Simulation summary

1. Sc4InC2Pb [P-6m2]: PET-OMAD-S (machine-learned potential) average volume per atom 18.3 Å^3/atom
2. Al2Ga4PSb5 [R3], -1.5% (10-10) biaxial strain: SevenNet-0 (machine-learned potential) average volume per atom 28.1 Å^3/atom